DFT results

[r2SCAN meta-GGA] MgZr2Ru5Si2 [P4/mbm]: ρλ product along the least favorable axis = 32.9 ×10⁻¹⁶ Ω m²